Simulation summary

[HSE12s] GaCuZr in #44, neutral V_Ga, 24-atom simulation cell: density of states within about 0.4 eV of the Fermi level = 0.573 states/eV per atom
[PBEsol+SOC] Co3Mn2Ta in #65: density of states within about 0.4 eV of the Fermi level = 0.641 states/eV per atom, largest spin moment on one atom = 3.179 μB, largest orbital moment on one atom, in size = 0.060 μB
[r2SCAN] Fe4MoHf in #216, neutral Mo_Hf, 24-atom simulation cell: density of states within about 0.4 eV of the Fermi level = 0.730 states/eV per atom, spin polarisation near the Fermi level = 25.37 %, net spin moment of the cell = 39.77 μB, largest spin moment on one atom = 2.642 μB
[PBEsol] Hg2Ca3AsP3 in #8: density of states within about 0.4 eV of the Fermi level = 0.112 states/eV per atom, energy of mixing from Ca3Hg2As4 and Ca3Hg2P4 in the C2/m structure = 9.412 meV/atom
[PBEsol] IrRu2W in #63: density of states within about 0.4 eV of the Fermi level = 0.676 states/eV per atom, shear modulus (Hill average) = 215.3 GPa, Young's modulus (Hill average) = 538.4 GPa, Poisson's ratio (Hill average) = 0.250, longitudinal speed of sound in a polycrystal = 6.137 km/s, transverse speed of sound in a polycrystal = 3.541 km/s
[r2SCAN+rVV10] Co2RuW in #123, neutral V_Co, 32-atom simulation cell: density of states within about 0.4 eV of the Fermi level = 0.791 states/eV per atom
[PBEsol] AlZn2Au4Sc in #166, neutral Al_Sc, 32-atom simulation cell: density of states within about 0.4 eV of the Fermi level = 0.335 states/eV per atom
[PBEsol] Sc8CN3S3 in #166, neutral V_S, 30-atom simulation cell: density of states within about 0.4 eV of the Fermi level = 0.427 states/eV per atom